amorphous oxide with a metal composition of In:Ga:Zn = 1:4:1, O atom (bonded to 3 Ga; 2.91 Å from the defect) at an O vacancy holding one H (charge +1; as H on metal; the missing O was bonded to 1 In, 2 Ga and 1 Zn; nearest metals Ga at 1.8 Å, Zn at 2.1 Å, Ga at 2.3 Å, In at 2.4 Å and Ga at 3.5 Å)
functional: r2SCAN
remark: not checked against measurements; a learned potential made the glass; without the cell's charged background, about 0.2 eV higher per unit of positive charge; with the core hole its sign may differ
initial-state O 1s core-level shift (CLS) from the mean O binding energy in the defect-free film: 0.00 eV
initial-state ΔBE(O 1s) vs. the same atom without the defect: 0.03 eV